Computed values

Task: estimate the DFT (PBE) result for CaCu2O2 (space group No. 141) (at 15 GPa).
Answer: (V − V0)/V0 -14.17 %

Task: estimate the DFT (PBEsol) result for ordered InP0.5Sb0.5 (space group No. 160) (at 1 GPa).
Answer: (V − V0)/V0 -1.792 %

Q: What does rev-vdW-DF2 give for CuCrNI (space group No. 160) (at 4 GPa) (remark: not the ground state)?
A: The (V − V0)/V0 is -6.633 %.

Q: What does DFT (PBE) give for ordered KCl0.5Br0.5 (space group No. 123) (at 3 GPa)?
A: The (V − V0)/V0 is -13.38 %.

Task: estimate the PBE+D3(BJ) result for ordered W0.75Mo0.25S2 (space group No. 187) (at 8 GPa).
Answer: (V − V0)/V0 -9.326 %

Task: estimate the DFT (PBE) result for δ′-niobium mononitride (at 20 GPa).
Answer: (V − V0)/V0 -5.446 %

Q: What does DFT (PBEsol) give for HfZr (space group P-6m2) (at 6 GPa)?
A: The (V − V0)/V0 is -5.049 %.

Task: estimate the DFT (PBE) result for SrYGaO4 (space group No. 107) (at 12 GPa).
Answer: (V − V0)/V0 -7.046 %

Task: estimate the DFT (PBEsol) result for In2Al4NSb5 (space group P3m1) (at 3 GPa).
Answer: (V − V0)/V0 -5.132 %

Q: What does r2SCAN meta-GGA give for HfTa2C2Si (space group P-3m1) (at 5 GPa)?
A: The (V − V0)/V0 is -2.150 %.

Task: estimate the DFT (PBE) result for ZrTi2MoN4 (space group No. 160) (at 4.5 GPa).
Answer: (V − V0)/V0 -1.559 %

Q: What does rev-vdW-DF2 give for ordered Ge0.5Si1.5C3 (space group No. 160) (at 4 GPa)?
A: The (V − V0)/V0 is -3.430 %.

Q: What does DFT (PBEsol) give for Zn5S4Se (space group R3m) (at 6 GPa)?
A: The (V − V0)/V0 is -6.559 %.

Q: What does DFT (PBEsol) give for ordered PbHgS1.5Se0.5 (space group No. 156) (at 1.5 GPa)?
A: The (V − V0)/V0 is -3.357 %.

Task: estimate the DFT (PBEsol) result for ordered Hf0.5Zr0.5Se2 (space group No. 115) (at 1 GPa).
Answer: (V − V0)/V0 -1.115 %

Q: What does DFT (PBE) give for Sr3Ti2ZrO9 (space group No. 123) (at 2 GPa)?
A: The (V − V0)/V0 is -1.197 %.